DFT results

With r²SCAN on HSE06 geometries, we obtain for B_N in zinc blende boron nitride (charge +3, spin 1/2, about C1 symmetry, nucleus: B with 4 N at 1.54 to 1.55 Å, 3.53 Å from the atom with the most spin) (remark: this charge is never the stable one) a ¹¹B nuclear quadrupole coupling eQV_zz/h of 0.64 MHz and an atomic spin population (Voronoi partitioning) of 0.030 electrons.
With PBEsol on HSE06 geometries, we obtain for the Cd_Ga–B_Ga pair in gallium mononitride (GaN) (charge 0, spin 1/2, about C1 symmetry, nucleus: B with 4 N at 1.61 to 1.67 Å, part of the defect, 1.61 Å from the atom with the most spin) (remark: the sign means little, as η is near 1) a ¹¹B nuclear quadrupole coupling eQV_zz/h of -0.23 MHz.